Calculated properties

- Ba3Bi2 [Pnma], temperature: 300, bands: hse06, carriers: holes, doping: 19: phonons at Γ and the response to a field (r2SCAN+rVV10) static permittivity entered in the AMSET transport calculation 17.9, effective polar-optical-phonon (POP) energy 13 meV
- Ga2AlO4 [C2/m], (20-1) surface: r2SCAN meta-GGA valence band maximum below the vacuum level 7.89 eV
- AgCu2Sc3Se6 [P2/m]: r2SCAN meta-GGA density 5.49 g/cm^3, E_hull (compound itself excluded from the hull) 21 meV per atom, E_coh 4.43 eV/atom
- Li5Te4F [I-4]: r2SCAN+rVV10 plasma frequency ω_p along a 1.00 eV, b-axis plasma frequency 1.00 eV, plasma frequency for light polarized along c 9.03 eV, highest Drude plasma frequency along any direction 9.03 eV
- GaGeSe [P63mc]: r2SCAN+rVV10 net magnetization 0.00 μ_B/atom
- Mn3Ta6O11 [P-3m1], double counting: following, bands: pbesol, kelvin: 600, wavelength: 633: PBEsol+DMFT at 600 K with no U on the anions energy gap of the paramagnetic state in the DFT+DMFT calculation of optical properties 0.6 eV, reflectance at a wavelength of 633 nm from dynamical mean-field theory 31 %, α_DMFT(λ = 633 nm) 6.7 per μm, optical absorption edge of the insulator at α = 5 μm⁻¹ from dynamical mean-field theory 1.8 eV, DMFT solar absorptance of an insulating film 200 nm thick 60 %
- KSrHg2Sb2 [P-3m1]: r2SCAN meta-GGA net magnetization 0.00 μ_B/atom
- SnV3O8 [P1]: Boltzmann equation in r2SCAN+U proportion of κ_lat due to intermode phonon tunnelling at room temperature (Boltzmann transport, r²SCAN+U) 4.00 %, r2SCAN+U average phonon linewidth-to-frequency ratio at room temperature 1.3 %